Calculated properties

[r2SCAN] lithium zirconium nitride in P-3m1: theoretical minimum direct band gap = 2.81 eV
[HSE06] InGaS2 (indium gallium sulfide) in P-1: theoretical minimum direct band gap = 2.73 eV